{"compound": "LuH2Cl", "space_group": "P6/mmm, hexagonal", "system": "lattice fixed to that of YH2Cl", "method": "GGA-PBE", "remark": "without LO-TO splitting", "ω_max(Γ) [1/cm]": 1256}
{"compound": "lithium indium oxide", "space_group": "I4_1/amd, tetragonal", "system": "-3.6% biaxial strain parallel to (001)", "method": "PBE+D3", "remark": "without LO-TO splitting", "ω_max(Γ) [1/cm]": 632}